DFT results

## film of CrNb on a-SiO2
r2SCAN with HSE06 band edges results
remark: a learned potential made the glass; doubtful
ΦBp: 5.18 eV

## P6_3mc BeO(11-20)/Fm-3m CaTe(100)
r2SCAN+rVV10 with HSE06 band edges results
ΔEv (BeO relative to CaTe): -4.21 eV
ΔEc (BeO relative to CaTe): 3.36 eV

## Ti4Pd [I4/mmm, no. 139]
r2SCAN results
average volume per atom: 16.5 Å³ per atom

## P6_3/mmc WSe2(0001) on top of R-3m Ba3P2O8(0001)
r2SCAN+rVV10 results
work of separation W_sep: 0.329 J m⁻²
smallest cross-interface atomic separation: 3.61 Å
interface dipole barrier: 0.431 eV

## Al0.875Ga0.125As0.6875P0.3125/AlAs0.125P0.875 on GaAs(001)
HSE06+SOC results
ΔEc (AlAs0.125P0.875 relative to Al0.875Ga0.125As0.6875P0.3125): -0.313 eV
ΔEv (Al0.875Ga0.125As0.6875P0.3125 relative to AlAs0.125P0.875): 0.256 eV
theoretical Eg(Al0.875Ga0.125As0.6875P0.3125): 1.92 eV
theoretical Eg(AlAs0.125P0.875): 1.86 eV

## I-42m Cu2CdSnTe4(001) on F-43m ZnTe(100)
r2SCAN+rVV10 with HSE06 band edges results
ΔEv (Cu2CdSnTe4 relative to ZnTe): -0.190 eV
ΔEc (Cu2CdSnTe4 relative to ZnTe): -1.71 eV

## zirconium digermanide [Cmcm, no. 63]
r2SCAN results
density: 7.17 g/cc
energy relative to competing phases: -45 meV per atom
E_coh: 5.10 eV/atom
total DOS at the Fermi energy: 0.26 per eV per atom

## AlSb(001) covered by NiSi
r2SCAN with HSE06 band edges results
remark: this method failed a lab check: a barrier's change between two contacts on one III–V crystal; this method failed a lab check: a barrier's change between two nitrides or other such compounds on Si or Ge
ΦBn: 0.832 eV
ΦBp: 0.739 eV

## Fm-3m Ag(110) on top of Pnma CaZrO3(010), fit 4
r2SCAN+rVV10 results
smallest cross-interface atomic separation: 2.27 Å
interface dipole barrier: 0.810 eV

## F-43m GaP(110) on top of R-3m KLaO2(10-14)
r2SCAN+rVV10 results
work of separation W_sep: 0.635 J m⁻²
smallest cross-interface atomic separation: 1.85 Å
interface dipole barrier: 1.99 eV

## I4/mmm NbGa3(101) on top of P6_3/mmc Hf3Al3C5(0001)
r2SCAN+rVV10 results
work of separation W_sep: 2.58 J m⁻²
smallest cross-interface atomic separation: 2.42 Å
Φ(NbGa3) − Φ(Hf3Al3C5): 1.25 eV

## WSSe monolayer (S side down) in contact with Ti(0001)
r2SCAN+rVV10 results
remark: the sheet didn't stay whole
energy per unit area to separate the interface into unrelaxed slabs: 2.31 J m⁻²
interlayer distance: 2.01 Å
contact work function: 4.66 eV
ΔE_vac on adding the sheet: -0.646 eV

## Fm-3m RbBr(100) on Fm-3m MgS(100)
r2SCAN+rVV10 with HSE06 band edges results
ΔEv (RbBr relative to MgS): -1.30 eV
ΔEc (RbBr relative to MgS): 0.224 eV

## P6_3/mmc Nb2GaC(0001) on top of F-43m InSb(111)B, fit 3
r2SCAN+rVV10 results
smallest cross-interface atomic separation: 2.85 Å
interface dipole barrier: -0.0998 eV

## Im-3m Nb(110) on top of I4/mmm Bi2O2Te(101)
r2SCAN+rVV10 results
remark: this method failed a lab check: work of separation
work of separation W_sep: 3.30 J m⁻²

## P6_3/mmc CuAlO2(10-10)/I4/mmm Sr2TiO4(001)
r2SCAN+rVV10 with HSE06 band edges results
ΔEv (CuAlO2 relative to Sr2TiO4): -0.789 eV
ΔEc (CuAlO2 relative to Sr2TiO4): -0.820 eV

## InAs(001) covered by Ta
r2SCAN results
interfacial energy: -0.213 J m⁻²

## P-3m1 Ho2O2Se(01-11) on top of Fd-3m Si(110), fit 3
r2SCAN+rVV10 results
work of separation W_sep: 0.984 J m⁻²
smallest cross-interface atomic separation: 1.76 Å
interface dipole barrier: -1.55 eV

## I4/mmm Ba2ZnN2(110)/F-43m ZnTe(110)
r2SCAN+rVV10 with HSE06 band edges results
ΔEv (Ba2ZnN2 relative to ZnTe): -0.0881 eV
ΔEc (Ba2ZnN2 relative to ZnTe): -0.938 eV

## Pb0.5Ca0.5ZrO3/Pb0.5Ba0.5ZrO3 grown on PbHfO3(001)
a dielectric-dependent hybrid+SOC results
ΔEv (Pb0.5Ca0.5ZrO3 relative to Pb0.5Ba0.5ZrO3): 0.429 eV
theoretical Eg(Ca0.5Pb0.5ZrO3): 4.36 eV
theoretical Eg(Ba0.5Pb0.5ZrO3): 4.24 eV

## Fm-3m Al(100) on top of Fm-3m RbI(110), fit 3
r2SCAN+rVV10 results
remark: this method failed a lab check: work of separation
work of separation W_sep: 0.262 J m⁻²

## P2_1/c NdCuS2(001) contacted by Fm-3m Ag(110)
r2SCAN+rVV10 with HSE06 band edges results
remark: this method failed a lab check: a barrier's change between two metals on one substrate; 4f levels left out
ΦBn: 0.649 eV
ΦBp: 1.42 eV

## Rh(001) on Al2O3(0001) (corundum structure)
r2SCAN+rVV10 results
remark: this method failed a lab check: a work of adhesion's change between two substrates
work of separation W_sep: 1.41 J m⁻²
work of adhesion (limited to the metal's work of cohesion): 1.41 J m⁻²
θc: 123 deg

## R-3m KNdTe2(10-11)/F-43m InP(110)
r2SCAN+rVV10 with HSE06 band edges results
remark: 4f levels left out
ΔEv (KNdTe2 relative to InP): 0.255 eV
ΔEc (KNdTe2 relative to InP): 0.463 eV